We ran HSE06 on r2SCAN geometries on an O atom (bonded to 1 In, 1 Ga and 1 Zn; to 2 In, 1 Ga and 1 Zn without the defect; 3.30 Å from the defect) at interstitial H (charge -1; as a hydroxyl; nearest metals Zn at 2.3 Å, Zn at 2.4 Å, In at 2.4 Å, Zn at 2.5 Å and Ga at 3.3 Å) in amorphous multicomponent oxide with In, Ga and Zn cations in a mole ratio of 2:1:2 (remark: such values missed their lab check; a learned potential made the glass; it may ionize in a larger cell; metals trap two of the electrons, and in HSE06 such forms are almost never as stable as charge +1) and found that its oxygen-17 quadrupolar coupling C_Q is 2.89 MHz. We ran optB86b-vdW on r2SCAN geometries on vacancy-mediated Cr diffusion in pentatitanium trisilicide (space group P6_3/mcm, No. 193) (Ti-site substitutional–vacancy pair, vacancy also on the Ti site) (remark: not checked against measurements) and found that its impurity–vacancy binding energy (positive if attractive) is 0.03 eV. When I-substituted 2H-MoS2 (P63/mmc, 1% of S replaced, N_I = 3.7×10²⁰ cm⁻³) (bulk layered structure, periodically repeated neutral impurities, r2SCAN+rVV10 lattice of the pure host, spin-orbit coupling not included) is calculated with TASK on r2SCAN+rVV10 geometries (remark: not checked against measurements; its carriers are neither clearly free nor bound), the calculated majority-spin in-gap impurity band centroid above the valence band edge is 1.06 eV, the calculated onset of the in-gap majority-spin impurity band (VBM set to zero) is 0.99 eV, the calculated E_top − E_VBM of the majority-spin in-gap impurity band is 1.11 eV, the occupation of the spin-up (majority) impurity band in the bandgap is 49 %, the I contribution to the majority-spin impurity band in the band gap is 9 % and the contribution of the atoms neighboring I to the majority-spin in-gap impurity band is 51 %. When gaseous PtH(CH3)2(SH) is calculated with ωB97X-D3(BJ) (remark: a species has a lower, rearranged form), the dipole moment μ is 3.01 D. We ran DFT-r2SCAN on C on O's site next to interstitial H in monoclinic ZrO2 (space group P21/c) (charge +3, on the O site with 3 Zr at 2.05 to 2.16 Å) (remark: such values missed their lab check) and found that its O 1s EB(defective) − EB(pristine) in the initial-state picture for an atom 2.0 Å from the defect centre is 2.14 eV, its O 1s EB(defective) − EB(pristine) in the initial-state picture for an atom 2.2 Å from the defect centre is 2.07 eV, its O 1s EB(defective) − EB(pristine) in the initial-state picture for an atom 2.5 Å from the defect centre is 0.51 eV, its O 1s EB(defective) − EB(pristine) in the initial-state picture for an atom 2.6 Å from the defect centre is 0.66 eV, its O 1s EB(defective) − EB(pristine) in the initial-state picture for an atom 2.7 Å from the defect centre is 0.74 eV and its O 1s EB(defective) − EB(pristine) in the initial-state picture for an atom 3.0 Å from the defect centre is 0.82 eV. When a 4-atom Bi cluster on the hydroxylated m-HfO2 (-111) surface, with terminal and bridging OH coverages of 2.3 and 2.3 nm⁻² (lowest-energy geometry found, no chemical reaction with the support) is calculated with r2SCAN+rVV10 (remark: this method missed its lab check), the island binding energy per atom with respect to well-separated adatoms (> 0 if bound) is 1.53 eV, the reaction energy for cluster(N) → cluster(N−1) + isolated adatom, all adsorbed is 2.50 eV, the Eb = (E_slab + n E_atom − E_cluster/slab)/n is 2.20 eV and the E_2 + E_2 − EN (adsorbed clusters, N the total number of atoms) is 2.08 eV. We ran HISS on interstitial hydrogen in amorphous indium zinc oxide (In:Zn = 1:5) (structure 1, 150 atoms per cell, EF = EC, μ = ½E(H2)) (remark: a learned potential made the glass; not checked against measurements; includes a lasting rearrangement of the glass) and found that its minimum formation energy across sites in the -1 charge state (O–H configuration with two electrons trapped nearby) is -0.17 eV. When the band of the Si-N stretch of NH2 bonded to Mo and Si (one mode per cell) at the reacting site after the step Mo(CO)6 → Mo(CO)5* + CO on β-phase Si3N4 (0001) surface with areal densities of 6.0 NH2/nm² and 6.0 NH/nm² (simulation cell of 1.5 nm²) is calculated with rev-vdW-DF2 (remark: not checked against measurements; the product may have lower forms), the infrared intensity per cell for polarization perpendicular to the surface is 56 km/mol.